KMnP in P4/nmm, temperature: 600 K; DFT-r2SCAN; lattice thermal conductivity along the a axis within a single 100 nm grain: 3.8 W/(m K); single-grain lattice thermal conductivity κl (b axis, 100 nm grain): 3.8 W/(m K); lattice thermal conductivity along the c axis within a single 100 nm grain: 0.79 W/(m K)
BaSF6 in C2; DFT-r2SCAN; high-frequency dielectric constant: 2.43; refractive index n: 1.56; n_max − n_min: 0.112; reflectance R (hν < Eg): 0.047; optical polarizability: 9.28 Å³ per formula unit; highest longitudinal-optic (LO) polar mode frequency: 804 cm⁻¹
chalcopyrite In0.5Ga0.5P, negative charge carriers (e⁻); HSE06+SOC; maximum power factor per unit relaxation time (PF/τ) for Seebeck magnitudes ≥ 100 μV/K at 300 K: 1.3 ×10¹⁰ W/(m K² s)
SrB2S4 in Cccm; DFT-r2SCAN; root-mean-square displacement of Sr along one axis at 298 K: 0.105 Å; root-mean-square displacement of B along one axis at 298 K: 0.090 Å; root-mean-square displacement of S along one axis at 298 K: 0.092 Å